DFT results

Calculations on CCHCHC adsorbed on Ru(10-15) with RPBE//rev-vdW-DF2 (remark: the same calculation in rev-vdW-DF2 missed its lab check) yield a formation energy relative to CH₄(g) and H₂(g) of 4.66 eV.